Computed values

At the scalar-relativistic r²SCAN level, an isolated system of one neutral ruthenium atom and one neutral tin atom (lowest-energy spin-unrestricted solution found) shows an expectation value of S² (0.8 Å apart) of 0.00, an expectation value of S² (0.9 Å apart) of 0.00, an expectation value of S² (1 Å apart) of 2.01, an expectation value of S² (1.1 Å apart) of 2.01, an expectation value of S² (1.2 Å apart) of 2.01 and an expectation value of S² (1.3 Å apart) of 0.00.

At the PBEsol on HSE06 geometries level, the point defect C_O in monoclinic zirconium(IV) oxide (charge +3, spin 1/2, on the O site with 3 Zr at a mean 2.09 Å, about C1 symmetry, nucleus: C with 2 O at 1.38 to 1.39 Å and 3 Zr at 2.33 to 2.64 Å, part of the defect and with the most spin) shows an isotropic ¹³C hyperfine coupling a of 69.4 MHz, an axial ¹³C hyperfine coupling b (A∥ = a + 2b) of 48.2 MHz and a net spin on the atom (in its Voronoi cell) of 0.456 electrons.